Within VASP (PBEsol with hybrid band edges), niobium-doped WSe2 with a dopant concentration of 10^20.7 cm⁻³, grown at 600 °C and anion share 0.7 is found to have a log10 of the holes per cm³ of 20.70, an acceptor level of 0.139 eV and a supersaturation of 0.170 eV.

cadmium-doped GaAs containing 25 mol% AlAs, with a dopant concentration of 10^16.1 cm⁻³, grown at 875 °C and anion share 0.5 was studied in VASP (PBEsol with hybrid band edges), where its log10 of the holes per cm³ equals 16.09 and its supersaturation equals -0.970 eV.

arsenic-doped CdTe with a dopant concentration of 10^16.8 cm⁻³, grown at 1000 °C and anion share 0.27 was studied in our DFT code (r2SCAN), where its log10 of the holes per cm³ equals 17.85, its acceptor level equals 0.0518 eV, its log10 of the solubility per cm³ equals 20.01 and its supersaturation equals -1.27 eV.

Within VASP (PBEsol with hybrid band edges), GaSb–AlSb alloy (40% AlSb) doped with Ge to 10^20.11 cm⁻³, grown at 700 °C, anion share 0 and a hydrogen partial pressure of 10^−3 bar, with a post-growth anneal at 350 °C is found to have a log10 of the holes per cm³ of 19.90, an acceptor level of 0.0187 eV, a log10 of the solubility per cm³ of 20.25 and a supersaturation of -0.0346 eV.

Within HSE (33% exact exchange) defect energies in mass action, ZnTe with dopant densities of 10^18.8 cm⁻³ for P and 10^17.5 cm⁻³ for S after growth at 1000 °C with anion share 0.1 is found to have a log10 of the holes per cm³ of 18.79, a log10 of the compensating charge per cm³ of 17.06 and a supersaturation of -0.427 eV.

Within our DFT code (r2SCAN), GaSb–GaAs alloy (45% GaAs) doped with Zn to 10^20 cm⁻³, grown at 700 °C, anion share 0.5 and a hydrogen partial pressure of 10^−1 bar, with a post-growth anneal at 450 °C is found to have a log10 of the holes per cm³ of 20.00, a log10 of the compensating charge per cm³ of 13.17 and a supersaturation of -0.391 eV.

beryllium-doped BP with a dopant concentration of 10^18.2 cm⁻³, grown at 1100 °C and anion share 1 was studied in VASP (PBEsol), where its log10 of the holes per cm³ equals 18.00, its log10 of the compensating charge per cm³ equals 15.31 and its supersaturation equals -0.176 eV.

Within our DFT code (r2SCAN), zinc-doped GaAs with a dopant concentration of 10^19.39 cm⁻³, grown at 900 °C and anion share 0.53 is found to have a log10 of the holes per cm³ of 19.39, a log10 of the compensating charge per cm³ of 13.72 and a supersaturation of -0.711 eV.

Within VASP (PBEsol with hybrid band edges), MoSe2, doped with 10^20 cm⁻³ Nb, grown at 900 °C with anion share 0.7 is found to have a log10 of the holes per cm³ of 19.07, an acceptor level of 0.147 eV, a log10 of the solubility per cm³ of 20.56 and a supersaturation of -0.414 eV.

sodium-doped SnS with a dopant concentration of 10^20.03 cm⁻³, grown at 700 °C and anion share 1 was studied in VASP (PBEsol with hybrid band edges), where its log10 of the holes per cm³ equals 20.10, its log10 of the compensating charge per cm³ equals 15.52 and its supersaturation equals -0.247 eV.

cadmium-doped GaSe with a dopant concentration of 10^17.3 cm⁻³, grown at 800 °C and anion share 1 was studied in our DFT code (r2SCAN), where its log10 of the holes per cm³ equals 16.96, its log10 of the compensating charge per cm³ equals 13.3, its log10 of the solubility per cm³ equals 17.68 and its supersaturation equals -0.126 eV.

GaSe with 25% GaS, doped with 10^17.5 cm⁻³ Be, grown at 900 °C with anion share 1 was studied in our DFT code (r2SCAN), where its log10 of the holes per cm³ equals 16.13, its log10 of the solubility per cm³ equals 18.09 and its supersaturation equals -0.186 eV.

GaAs–AlAs alloy (35% AlAs) doped with Zn to 10^16.4 cm⁻³, grown at 675 °C, anion share 0.6 and a hydrogen partial pressure of 10^−1 bar, with a post-growth anneal at 400 °C was studied in our DFT code (r2SCAN), where its log10 of the holes per cm³ equals 16.39, its acceptor level equals 0.0438 eV and its supersaturation equals -1.25 eV.

beryllium-doped GaAs containing 40 mol% GaP, with a dopant concentration of 10^19.9 cm⁻³, grown at 600 °C and anion share 0.4 was studied in our DFT code (r2SCAN), where its log10 of the holes per cm³ equals 19.90, its log10 of the compensating charge per cm³ equals 15.53, its log10 of the solubility per cm³ equals 19.92 and its supersaturation equals -0.00816 eV.

Within VASP (PBEsol), GaP, doped with 10^18.25 cm⁻³ Zn, grown at 850 °C with anion share 0.7 is found to have a log10 of the holes per cm³ of 18.14, an acceptor level of 0.0404 eV, a log10 of the compensating charge per cm³ of 13.79 and a supersaturation of -0.825 eV.

Within HSE06 defect energies in mass action, MoTe2, doped with 10^16.48 cm⁻³ Zr, grown at 800 °C with anion share 0.35 is found to have a log10 of the holes per cm³ of 16.48, a log10 of the solubility per cm³ of 18.65 and a supersaturation of -0.504 eV.